Calculated properties

formula, symmetry, method, remark, mixing energy relative to Sb8Se5S7 and Sb8Te5S7 in the Pm structure [meV/atom]
Sb8TeSe4S7, "Pm, #6", r²SCAN+rVV10, doubtful: it includes the strain energy of another functional's geometry, 1.816